| formula | space group | theory | result |
|---|---|---|---|
| Nb₁₁Pt₅ | I-42m | r²SCAN, from the Fermi surface | mean plasma frequency 2.16 eV |
| Ag2ZnGeSe4 | I-4 | r²SCAN+rVV10 | E_form -0.37 eV per atom |